DFT results

α-cristobalite SiO2(101) with 4.9 single silanols per nm², then modified (OH replaced by Cl: 1.2 per nm²), recoil ejection of Si from the surface, kick along the outward normal to the Si atom, which has 4 Si-O bonds to the surface and lies 2.77 Å below the highest atom, 1.63 nm² cell at 0 K; r2SCAN; mean length of its Si-O bonds to the surface before the kick: 1.62 angstrom; q(Si) of the kicked atom (Bader partitioning, before recoil): 3.24 e; pre-recoil average Bader net charge of the oxygen atoms bonded to it: -1.62 e